Simulation summary

- ScCdCsF6 [Imma]: DFT (r2SCAN) nearest-neighbour Sc–F distance 2.00 Å, nearest-neighbour Cd–F distance 2.18 Å, nearest-neighbour Cs–F distance 3.08 Å
- YMg2Ge2 [I4/mmm]: DFT (r2SCAN) nearest-neighbour Ge–Ge distance 2.48 Å, nearest-neighbour Mg–Ge distance 2.71 Å, nearest-neighbour Y–Ge distance 3.23 Å